Simulation summary

With ωB97M-V/SMD//B3LYP-D4, we obtain for the second transition state in the aqueous cleavage of the Si-B bond of SiH2(OH)-BH3⁻ (a cluster model of boron-doped silicon) by HF2⁻ (3 further explicit waters, etchant at 1 mol/L, direct path with no adduct; at this point: Si-F forms and Si-B breaks) (remark: continuum solvation is poor at so high a charge) a WBI(Si–B_leaving) of 0.29, an IAO partial charge of the central Si of 1.24 e, an IAO charge on the leaving B of -0.33 e and a forming-bond Si–F Wiberg index of 0.06.

Calculations on the intermediate in the aqueous cleavage of the Si-B bond of SiH2(OH)-BH3⁻ (a cluster model of boron-doped silicon) by F⁻ (3 further explicit waters, etchant at 1 mol/L, direct path with no adduct; at this point: with the bond whole) with ωB97M-V/SMD//B3LYP-D4 (remark: continuum solvation is poor at so high a charge) yield a WBI(Si–B_leaving) of 0.24, an IAO partial charge of the central Si of 1.24 e and an IAO charge on the leaving B of -0.34 e.

With ωB97M-V/SMD//B3LYP-D4, we obtain for the intermediate in the aqueous cleavage of the Si-B bond of SiH2(OH)-BH3⁻ (a cluster model of boron-doped silicon) by HF2⁻ (3 further explicit waters, etchant at 1 mol/L, direct path with no adduct; at this point: with the bond whole) (remark: continuum solvation is poor at so high a charge) a WBI(Si–B_leaving) of 0.35, an IAO partial charge of the central Si of 1.24 e and an IAO charge on the leaving B of -0.35 e.